Task: estimate the r2SCAN meta-GGA result for P substituting for Si, plus added H, near the interface of the HfO2/SiO2 stack on Si0.75Ge0.25(001) strained to Si (2.1 Å into the Si0.75Ge0.25 from interface 1, its upper (001) face against SiO2) (remark: one site in one model; includes a wider rearrangement of the stack; not checked against measurements).
Answer: binding energy (positive if bound) relative to interstitial H 6.6 Å into the Si0.75Ge0.25 (Fermi level at the VBM of Si0.75Ge0.25) 1.61 eV, binding energy (positive if bound) relative to interstitial H 6.6 Å into the Si0.75Ge0.25 (Fermi level at mid-gap of Si0.75Ge0.25) 2.18 eV and binding energy (positive if bound) relative to interstitial H 6.6 Å into the Si0.75Ge0.25 (Fermi level at the CBM of Si0.75Ge0.25) 1.93 eV